Computed values

mTASK run on Ag2GeSSe2 (space group Cmc21), (010) facet, t_film = 10.7 Å finished: electron affinity = 3.90 eV
r2SCAN meta-GGA run on In2Ga3Al3Sb8 (space group P1), Sn on the Sb site (SnSb) (site 6 of 8), 1 out of 16 finished: substitution energy = 0.78 eV
GW (G0W0@r²SCAN) run on 2H-BaNiO3, Br on the O site (BrO), Br doping level: 5.56% finished: computed energy gap between occupied and unoccupied states = 0.876 eV
PBEsol+D3(BJ) run on BeCdSe2 (space group Pmc21) finished: computed band-gap energy = 1.44 eV
HISS run on PdAuIn2, slab cut parallel to the (110) plane, thickness of about 12 Å, with substitution of the outermost In by Ag finished: DOS near E_F (about ±0.2 eV) = 0.232 states/eV per atom
DFT (PBEsol) run on YUO4 (space group I41/amd), Pa on the U site (PaU), 1 out of 4 (remark: doubtful) finished: DOS near E_F (about ±0.4 eV) = 0.692 states/eV per atom, spin polarization near E_F = 78.55 %
r2SCAN meta-GGA run on Rb2PdO2 (space group Cmc21), Cs on the Rb site (CsRb) (4-fold site), 1 out of 12 finished: substitution energy = 0.24 eV
r²SCAN+D3(BJ) run on Rh4Zn3Sb (space group I4/mmm), (100) facet, t_film = 10.8 Å finished: computed band-gap energy = 0.00 eV
DFT (PBEsol) run on TaIr5 (space group Cmmm), (010) facet, t_film = 11.6 Å finished: DOS near E_F (about ±0.2 eV) = 0.905 states/eV per atom
MS0 run on Ta2PdSe6 (space group C2/m) finished: DOS near E_F (about ±0.4 eV) = 0.147 states/eV per atom
HSE06 hybrid DFT run on FrKAu4P2 (space group I-4m2), neutral Fr monovacancy (VFr), 32-site supercell finished: computed widest DOS gap near the Fermi level E_F = 1.751 eV, computed energy gap between occupied and unoccupied states = 0.000 eV
r2SCAN meta-GGA run on KLiCu2Cl4 (space group I222), (001) surface, 16.0 Å film finished: electron affinity = 2.71 eV
DFT (PBEsol) run on CuAuO2 (space group P63/mmc) finished: net spin moment = 0.22 μB/atom
DFT (PBEsol) run on LaAuO3 (space group P21/m), Mg on the Au site (MgAu), 1 out of 6 finished: substitution energy = -3.10 eV
DFT-LDA run on La2SnI2 (space group P-3m1) finished: computed energy gap between occupied and unoccupied states = 0.128 eV
r2SCAN meta-GGA run on ordered CdSe0.6Te0.4 (space group R3m), (010) facet, t_film = 4.4 Å finished: surface energy γ = 0.25 J/m2
OFR2 run on CuAuLi8 (space group I41/a) (remark: doubtful: it includes the strain energy of another functional's geometry) finished: formation energy from the elements = -0.12 eV/atom
HSE06 hybrid DFT run on Sr3MgV2O9 (space group P-3m1), Mo on the vanadium site (Mo_V), 1 out of 6 (remark: doubtful: it includes the strain energy of another functional's geometry) finished: substitution energy = 1.29 eV
DFT (PBEsol) run on InSbSe2 (space group R-3m) finished: incompressibility = 46 GPa
DFT-LDA run on InAlTe3 (space group P21/c), (001) facet, t_film = 11.1 Å finished: electron affinity = 4.53 eV
DFT (PBEsol) run on LaY2ScO6 (space group Cm) finished: effective mass of electrons = 2.02 m_0
DFT (PBEsol) run on Li4V4Os4SnPb3 (space group P-43m) finished: alloy formation enthalpy from the F-43m parent compounds LiVOsSn and LiVOsPb = -0.039 meV per atom
rev-vdW-DF2 run on RbSrCl3 (space group Pnma), (100) facet, t_film = 7.9 Å (remark: doubtful: it includes the strain energy of another functional's geometry) finished: surface energy γ = 0.34 J/m2
DFT (PBEsol) run on ordered Hf0.75Ti0.25As (space group P3m1), (11-20) facet, t_film = 3.7 Å finished: surface energy γ = 1.22 J/m2
DFT (PBEsol) run on WTe2, ultrathin sheet finished: electron affinity = 3.54 eV
DFT (PBEsol) run on GdLuO3 (space group Pnma) finished: cell length a = 5.870 angstrom, b-axis length = 8.227 angstrom, unit-cell parameter c = 5.600 angstrom, density ρ = 9.339 g/cm³, mean nearest-neighbour distance = 2.198 angstrom, shortest nearest-neighbor distance = 2.168 angstrom
SevenNet-l3i5 (machine-learned potential) run on Co2InSn2Pb (space group Cmmm) finished: transverse elastic wave velocity in the polycrystal = 1.455 km s⁻¹, Debye temperature derived from elastic moduli = 182.0 K
N12 run on NbVSi (space group Pnma), (001) facet, t_film = 3.9 Å finished: work function = 4.09 eV
DD-PBE0 run on ordered Mg0.5Cd0.5S (space group R3m), neutral Mg interstitial (Mg_i), 32-site supercell finished: computed widest DOS gap near the Fermi level E_F = 1.516 eV, computed energy gap between occupied and unoccupied states = 1.319 eV
r2SCAN meta-GGA run on ScRhPtZn (space group F-43m) finished: DOS near E_F (about ±0.2 eV) = 0.442 states/eV per atom, average band velocity magnitude at E_F = 3.888 10⁵ m/s
BEEF-vdW run on Cu2Sn3 (space group P63/mmc), (0001) facet, t_film = 6.3 Å finished: surface energy γ = 0.63 J/m2
DFT (PBEsol) run on BaCa2P2 (space group P-3m1), (10-11) surface, 3.6 Å film finished: IP = 3.24 eV